Crystal; System; Theory; Net Bader charge on the adsorbate [e]; Vacuum level shift on adsorption [eV]
pyridine adsorbed on GaN(10-10), with one OH on each top Ga and one H on each top N; non-dissociative adsorption, θ = 1.01 nm⁻²; r²SCAN+rVV10; 0.05; -0.59